Computed values

Calculations on neutral Va_O (site 3 of 4) in ordered Ge0.5Si0.5O2 (#4) (24-atom host supercell) with DFT-PBEsol (remark: doubtful) yield a greatest distance moved by any host atom of 0.809 Å.
Calculations on a neutral O interstitial in HfN (I4/mmm) (under +0.75% of biaxial strain in the (001) plane, 32-atom cell) with DFT-PBE yield a greatest distance moved by any host atom of 0.304 Å.
Calculations on a neutral Te interstitial in ZrSiTe (P4/nmm) (24-atom cell) with DFT-PBEsol yield a greatest distance moved by any host atom of 2.207 Å.
With DFT-PBEsol, we obtain for neutral Rb_i in ordered RbCaAs0.5Sb0.5 (#99) (biaxially strained by +1.5% in the (001) plane, cell of 24 atoms) a greatest distance moved by any host atom of 0.656 Å.
With DFT-PBEsol, we obtain for a neutral N interstitial in Hf3Ge3N8 (R3) (28-atom cell) a greatest distance moved by any host atom of 0.458 Å.
Calculations on neutral In_i in ordered In0.25Ga0.75Te0.5Se0.5 (#156) (32-atom host supercell) with PBE+D3(BJ) yield a greatest distance moved by any host atom of 0.282 Å.
Calculations on neutral F_i in MgSiO3 (#12) (30-atom host supercell) with DFT-PBEsol yield a greatest distance moved by any host atom of 0.625 Å.
With DFT-r2SCAN, we obtain for neutral Ir_i in hexagonal close-packed Ir (36-atom host supercell) a greatest distance moved by any host atom of 1.111 Å.
With DFT-r2SCAN, we obtain for neutral Va_O (site 4 of 4) in ScInSi2O7 (#5) (33-atom host supercell) a greatest distance moved by any host atom of 0.308 Å.
Calculations on neutral H_i in CV2 (#164) (biaxially strained by +2.25% in the (0001) plane, cell of 27 atoms) with DFT-PBEsol yield a greatest distance moved by any host atom of 0.056 Å.
Calculations on a neutral O interstitial in MgSiP2O8 (Amm2) (24-atom cell) with DFT-r2SCAN yield a greatest distance moved by any host atom of 0.225 Å.
With DFT-r2SCAN, we obtain for neutral C_i in wurtzite InN (#186) (36-atom host supercell) a greatest distance moved by any host atom of 0.915 Å.
Calculations on a neutral O interstitial in Ge (I41/amd) (under +0.5% of biaxial strain in the (001) plane, 32-atom cell) with DFT-PBEsol yield a greatest distance moved by any host atom of 0.433 Å.
Calculations on a neutral O interstitial in Ga2O3 (P-1) (30-atom cell) with DFT-PBE yield a greatest distance moved by any host atom of 0.488 Å.
Calculations on neutral Ge_i in phenacite-type Ge3N4 (28-atom host supercell) with DFT-PBEsol yield a greatest distance moved by any host atom of 0.055 Å.
With DFT-PBEsol, we obtain for neutral N_i in ordered Ge0.5Si2.5N4 (#82) (28-atom host supercell) a greatest distance moved by any host atom of 0.861 Å.
Calculations on neutral C_i in AlCu (#166) (32-atom host supercell) with DFT-PBE yield a greatest distance moved by any host atom of 0.127 Å.
With DFT-PBEsol, we obtain for a neutral Ge-on-Si antisite (site 1 of 4) in SnSi4C3Ge2 (P3m1) (30-atom cell) a greatest distance moved by any host atom of 0.069 Å.
With rev-vdW-DF2, we obtain for a neutral Li interstitial in rhombohedral graphite (C) (R-3m) (under -0.75% of biaxial strain in the (0001) plane, 32-atom cell) a greatest distance moved by any host atom of 0.237 Å.
Calculations on a neutral B interstitial in Ba3BAsO3 (P63/mmc) (32-atom cell) with DFT-PBE yield a greatest distance moved by any host atom of 0.832 Å.
With r²SCAN+D3(BJ), we obtain for neutral H_i in WTiMo2S8 (#187) (36-atom host supercell) a greatest distance moved by any host atom of 0.080 Å.
With PBE+D3(BJ), we obtain for neutral Sn_i in α-SnO (#129) (32-atom host supercell) a greatest distance moved by any host atom of 0.802 Å.
With DFT-PBE, we obtain for a neutral H interstitial in CuAu-ordered Ga2PAs (P-4m2) (32-atom cell) a greatest distance moved by any host atom of 0.456 Å.
Calculations on neutral H_i in rutile VO2 (#136) (24-atom host supercell) with DFT-PBE yield a greatest distance moved by any host atom of 0.210 Å.
Calculations on neutral H_i in layered hexagonal AlN (48-atom host supercell) with DFT-PBEsol yield a greatest distance moved by any host atom of 0.087 Å.
Calculations on neutral O_i in stishovite (SiO2) (#136) (24-atom host supercell) with DFT-PBEsol yield a greatest distance moved by any host atom of 0.793 Å.
Calculations on neutral Al_i in ordered ScGa0.5Al0.5O3 (#146) (40-atom host supercell) with DFT-PBEsol yield a greatest distance moved by any host atom of 0.836 Å.
Calculations on neutral Ta_i in TaWS4 (#8) (36-atom host supercell) with PBE+D3(BJ) yield a greatest distance moved by any host atom of 0.181 Å.
With DFT-PBEsol, we obtain for neutral F_i in S (#152) (24-atom host supercell) a greatest distance moved by any host atom of 1.136 Å.
With DFT-PBEsol, we obtain for a neutral F interstitial in ZnCo2S4 (Fd-3m) (28-atom cell) a greatest distance moved by any host atom of 0.708 Å.
Calculations on neutral H_i in C11b WSi2 (biaxially strained by +1% in the (001) plane, cell of 27 atoms) with DFT-PBE yield a greatest distance moved by any host atom of 0.153 Å.
With DFT-r2SCAN, we obtain for neutral N_i in HfZrCN (#123) (32-atom host supercell) a greatest distance moved by any host atom of 0.234 Å.